Computed values

Calculations on the Ni + Nb system (two neutral atoms in free space) (lowest electronic state found, relative to the separate atoms) with scalar-relativistic Hartree-Fock (remark: not checked against measurements) yield an interaction potential at an internuclear distance of 0.6 Å of 1009.4 eV, an interaction potential at an internuclear distance of 0.7 Å of 542.2 eV, an interaction potential at an internuclear distance of 0.8 Å of 304.3 eV, an interaction potential at an internuclear distance of 0.9 Å of 179.1 eV, an interaction potential at an internuclear distance of 1 Å of 109.4 eV and an interaction potential at an internuclear distance of 1.1 Å of 68.36 eV.

With scalar-relativistic PBE0, we obtain for the Te + Os system (two neutral atoms in free space) (lowest electronic state found, relative to the separate atoms) (remark: not checked against measurements) an interaction potential at an internuclear distance of 0.4 Å of 8511.2 eV, an interaction potential at an internuclear distance of 0.45 Å of 5907.6 eV, an interaction potential at an internuclear distance of 0.5 Å of 4240.3 eV, an interaction potential at an internuclear distance of 0.6 Å of 2343.3 eV, an interaction potential at an internuclear distance of 0.7 Å of 1347.2 eV and an interaction potential at an internuclear distance of 0.8 Å of 797.4 eV.

With scalar-relativistic MP2, we obtain for the Cu + Sb system (two neutral atoms in free space) (lowest electronic state found, relative to the separate atoms) (remark: not checked against measurements) an interaction potential at an internuclear distance of 2.2 Å of -1.632 eV.

Calculations on an isolated neutral Ge–Ge atom pair (lowest electronic state found, relative to the separate atoms) with scalar-relativistic Hartree-Fock (remark: not checked against measurements) yield an interaction potential at an internuclear distance of 0.25 Å of 10409.1 eV, an interaction potential at an internuclear distance of 0.3 Å of 6856.6 eV, an interaction potential at an internuclear distance of 0.35 Å of 4515.9 eV, an interaction potential at an internuclear distance of 0.4 Å of 3101.8 eV, an interaction potential at an internuclear distance of 0.45 Å of 2225.7 eV and an interaction potential at an internuclear distance of 0.5 Å of 1630.2 eV.

Calculations on the Ba + Ir system (two neutral atoms in free space) (lowest electronic state found, relative to the separate atoms) with scalar-relativistic MP2 (remark: not checked against measurements; less sure, as one determinant describes the pair poorly) yield an interaction potential at an internuclear distance of 0.6 Å of 2513.4 eV, an interaction potential at an internuclear distance of 0.8 Å of 866.5 eV and an interaction potential at an internuclear distance of 0.9 Å of 537.4 eV.

With scalar-relativistic Hartree-Fock, we obtain for the Mg + Ag system (two neutral atoms in free space) (lowest electronic state found, relative to the separate atoms) (remark: not checked against measurements) an interaction potential at an internuclear distance of 0.5 Å of 1089.5 eV, an interaction potential at an internuclear distance of 0.6 Å of 621.1 eV, an interaction potential at an internuclear distance of 0.7 Å of 376.1 eV, an interaction potential at an internuclear distance of 0.8 Å of 238.5 eV, an interaction potential at an internuclear distance of 0.9 Å of 155.1 eV and an interaction potential at an internuclear distance of 1 Å of 100.2 eV.

Calculations on an isolated pair of neutral Mo and Pb atoms (lowest electronic state found, relative to the separate atoms) with scalar-relativistic PBE0 (remark: not checked against measurements) yield an interaction potential at an internuclear distance of 0.9 Å of 461.7 eV and an interaction potential at an internuclear distance of 1 Å of 292.1 eV.

Calculations on an isolated neutral Mo–Mo atom pair (lowest electronic state found, relative to the separate atoms) with scalar-relativistic Hartree-Fock (remark: not checked against measurements) yield an interaction potential at an internuclear distance of 1.3 Å of 40.64 eV, an interaction potential at an internuclear distance of 1.4 Å of 24.96 eV, an interaction potential at an internuclear distance of 1.5 Å of 15.71 eV, an interaction potential at an internuclear distance of 1.6 Å of 10.17 eV, an interaction potential at an internuclear distance of 1.8 Å of 4.932 eV and an interaction potential at an internuclear distance of 2 Å of 2.739 eV.

Calculations on an isolated pair of neutral Be and Br atoms (lowest electronic state found, relative to the separate atoms) with scalar-relativistic MP2 (remark: not checked against measurements) yield an interaction potential at an internuclear distance of 0.1 Å of 9751.1 eV, an interaction potential at an internuclear distance of 0.125 Å of 6756.7 eV, an interaction potential at an internuclear distance of 0.15 Å of 4883.6 eV, an interaction potential at an internuclear distance of 0.2 Å of 2788.6 eV, an interaction potential at an internuclear distance of 0.25 Å of 1755.5 eV and an interaction potential at an internuclear distance of 0.3 Å of 1195.0 eV.

Calculations on the Ar + Hf system (two neutral atoms in free space) (lowest electronic state found, relative to the separate atoms) with scalar-relativistic MP2 (remark: not checked against measurements) yield an interaction potential at an internuclear distance of 0.45 Å of 2439.9 eV, an interaction potential at an internuclear distance of 0.5 Å of 1741.7 eV, an interaction potential at an internuclear distance of 0.6 Å of 950.7 eV, an interaction potential at an internuclear distance of 0.7 Å of 561.9 eV, an interaction potential at an internuclear distance of 0.8 Å of 344.2 eV and an interaction potential at an internuclear distance of 0.9 Å of 214.4 eV.

With scalar-relativistic ωB97M-V, we obtain for the Si + Bi system (two neutral atoms in free space) (lowest electronic state found, relative to the separate atoms) (remark: not checked against measurements) an interaction potential at an internuclear distance of 0.25 Å of 10799.4 eV, an interaction potential at an internuclear distance of 0.3 Å of 6952.0 eV, an interaction potential at an internuclear distance of 0.35 Å of 4707.7 eV, an interaction potential at an internuclear distance of 0.4 Å of 3295.6 eV, an interaction potential at an internuclear distance of 0.45 Å of 2357.6 eV and an interaction potential at an internuclear distance of 0.5 Å of 1722.9 eV.

With scalar-relativistic CCSD(T), we obtain for the He + Ca system (two neutral atoms in free space) (lowest electronic state found, relative to the separate atoms) (remark: not checked against measurements) an interaction potential at an internuclear distance of 2 Å of 0.808 eV, an interaction potential at an internuclear distance of 2.2 Å of 0.571 eV, an interaction potential at an internuclear distance of 2.4 Å of 0.422 eV, an interaction potential at an internuclear distance of 2.6 Å of 0.312 eV, an interaction potential at an internuclear distance of 2.8 Å of 0.227 eV and an interaction potential at an internuclear distance of 3 Å of 0.162 eV.

Calculations on the Ne + Cu system (two neutral atoms in free space) (lowest electronic state found, relative to the separate atoms) with scalar-relativistic ωB97M-V (remark: not checked against measurements) yield an interaction potential at an internuclear distance of 1 Å of 43.70 eV, an interaction potential at an internuclear distance of 1.1 Å of 26.20 eV, an interaction potential at an internuclear distance of 1.2 Å of 15.74 eV, an interaction potential at an internuclear distance of 1.3 Å of 9.544 eV, an interaction potential at an internuclear distance of 1.4 Å of 5.875 eV and an interaction potential at an internuclear distance of 1.5 Å of 3.692 eV.

Calculations on the F + Al system (two neutral atoms in free space) (lowest electronic state found, relative to the separate atoms) with scalar-relativistic PBE0 (remark: not checked against measurements) yield an interaction potential at an internuclear distance of 0.35 Å of 814.4 eV, an interaction potential at an internuclear distance of 0.4 Å of 572.9 eV, an interaction potential at an internuclear distance of 0.45 Å of 414.5 eV, an interaction potential at an internuclear distance of 0.5 Å of 308.4 eV, an interaction potential at an internuclear distance of 0.6 Å of 185.3 eV and an interaction potential at an internuclear distance of 0.7 Å of 122.0 eV.

With scalar-relativistic MP2, we obtain for the Ne + Xe system (two neutral atoms in free space) (lowest electronic state found, relative to the separate atoms) (remark: the same calculation in r2SCAN missed its lab check on noble gases' repulsion below 80 eV) an interaction potential at an internuclear distance of 1.2 Å of 42.34 eV, an interaction potential at an internuclear distance of 1.3 Å of 29.73 eV, an interaction potential at an internuclear distance of 1.4 Å of 21.51 eV, an interaction potential at an internuclear distance of 1.5 Å of 15.86 eV, an interaction potential at an internuclear distance of 1.6 Å of 11.75 eV and an interaction potential at an internuclear distance of 1.8 Å of 6.367 eV.

Calculations on the Al + Xe system (two neutral atoms in free space) (lowest electronic state found, relative to the separate atoms) with scalar-relativistic ωB97M-V (remark: not checked against measurements) yield an interaction potential at an internuclear distance of 1.2 Å of 68.16 eV, an interaction potential at an internuclear distance of 1.3 Å of 49.37 eV, an interaction potential at an internuclear distance of 1.4 Å of 35.67 eV, an interaction potential at an internuclear distance of 1.5 Å of 25.65 eV, an interaction potential at an internuclear distance of 1.6 Å of 18.38 eV and an interaction potential at an internuclear distance of 1.8 Å of 9.439 eV.

Calculations on the Cu + Re system (two neutral atoms in free space) (lowest electronic state found, relative to the separate atoms) with scalar-relativistic CCSD(T) (remark: not checked against measurements; lacks spin-orbit coupling, which matters here) yield an interaction potential at an internuclear distance of 1.3 Å of 36.98 eV, an interaction potential at an internuclear distance of 1.4 Å of 23.63 eV, an interaction potential at an internuclear distance of 1.6 Å of 9.546 eV, an interaction potential at an internuclear distance of 1.8 Å of 3.122 eV, an interaction potential at an internuclear distance of 2 Å of 0.395 eV and an interaction potential at an internuclear distance of 2.2 Å of -0.683 eV.

With scalar-relativistic PBE0, we obtain for the Pd + Ba system (two neutral atoms in free space) (lowest electronic state found, relative to the separate atoms) (remark: not checked against measurements) an interaction potential at an internuclear distance of 0.35 Å of 9328.7 eV, an interaction potential at an internuclear distance of 0.4 Å of 6485.1 eV, an interaction potential at an internuclear distance of 0.45 Å of 4687.2 eV, an interaction potential at an internuclear distance of 0.5 Å of 3464.2 eV, an interaction potential at an internuclear distance of 0.6 Å of 1944.3 eV and an interaction potential at an internuclear distance of 0.7 Å of 1128.1 eV.

With scalar-relativistic PBE0, we obtain for the Mg + Ar system (two neutral atoms in free space) (lowest electronic state found, relative to the separate atoms) (remark: not checked against measurements) an interaction potential at an internuclear distance of 0.9 Å of 94.33 eV, an interaction potential at an internuclear distance of 1 Å of 67.58 eV, an interaction potential at an internuclear distance of 1.1 Å of 48.24 eV, an interaction potential at an internuclear distance of 1.2 Å of 33.80 eV, an interaction potential at an internuclear distance of 1.3 Å of 23.35 eV and an interaction potential at an internuclear distance of 1.4 Å of 16.06 eV.

With scalar-relativistic CCSD(T), we obtain for the Sc + Hf system (two neutral atoms in free space) (lowest electronic state found, relative to the separate atoms) (remark: not checked against measurements; lacks spin-orbit coupling, which matters here) an interaction potential at an internuclear distance of 1.1 Å of 87.53 eV, an interaction potential at an internuclear distance of 1.2 Å of 56.85 eV, an interaction potential at an internuclear distance of 1.3 Å of 36.90 eV, an interaction potential at an internuclear distance of 1.4 Å of 23.72 eV, an interaction potential at an internuclear distance of 1.5 Å of 14.91 eV and an interaction potential at an internuclear distance of 1.6 Å of 9.078 eV.

Calculations on the Zr + Rh system (two neutral atoms in free space) (lowest electronic state found, relative to the separate atoms) with scalar-relativistic LDA (remark: not checked against measurements) yield an interaction potential at an internuclear distance of 0.7 Å of 872.3 eV, an interaction potential at an internuclear distance of 0.8 Å of 517.3 eV, an interaction potential at an internuclear distance of 0.9 Å of 302.4 eV, an interaction potential at an internuclear distance of 1 Å of 177.5 eV, an interaction potential at an internuclear distance of 1.1 Å of 104.3 eV and an interaction potential at an internuclear distance of 1.2 Å of 60.36 eV.

Calculations on the K + La system (two neutral atoms in free space) (lowest electronic state found, relative to the separate atoms) with scalar-relativistic CCSD(T) (remark: not checked against measurements) yield an interaction potential at an internuclear distance of 1 Å of 186.2 eV, an interaction potential at an internuclear distance of 1.1 Å of 127.2 eV, an interaction potential at an internuclear distance of 1.2 Å of 87.85 eV, an interaction potential at an internuclear distance of 1.3 Å of 62.58 eV, an interaction potential at an internuclear distance of 1.4 Å of 44.94 eV and an interaction potential at an internuclear distance of 1.5 Å of 32.59 eV.

With scalar-relativistic Hartree-Fock, we obtain for the Cr + Br system (two neutral atoms in free space) (lowest electronic state found, relative to the separate atoms) (remark: not checked against measurements) an interaction potential at an internuclear distance of 0.6 Å of 790.9 eV, an interaction potential at an internuclear distance of 0.7 Å of 482.7 eV, an interaction potential at an internuclear distance of 0.8 Å of 301.3 eV, an interaction potential at an internuclear distance of 0.9 Å of 189.6 eV, an interaction potential at an internuclear distance of 1 Å of 121.0 eV and an interaction potential at an internuclear distance of 1.1 Å of 78.55 eV.

With scalar-relativistic LDA, we obtain for an isolated pair of neutral Cu and Bi atoms (lowest electronic state found, relative to the separate atoms) (remark: not checked against measurements; lacks spin-orbit coupling, which matters here) an interaction potential at an internuclear distance of 1.1 Å of 123.3 eV, an interaction potential at an internuclear distance of 1.2 Å of 76.86 eV, an interaction potential at an internuclear distance of 1.3 Å of 48.10 eV, an interaction potential at an internuclear distance of 1.4 Å of 29.55 eV, an interaction potential at an internuclear distance of 1.5 Å of 17.69 eV and an interaction potential at an internuclear distance of 1.6 Å of 10.06 eV.